Computed values

DFT (LDA) run on ordered AlP0.2Sb0.8 (I-4, tetragonal), (100) slab, 9.5-Å-thick slab (remark: doubtful: it includes the strain energy of another functional's geometry) finished: surface energy = 1.0 J/m2
DFT (PBEsol) run on ordered AlAs0.2Sb0.8 (Imm2, orthorhombic) finished: electron effective mass = 0.37 m_e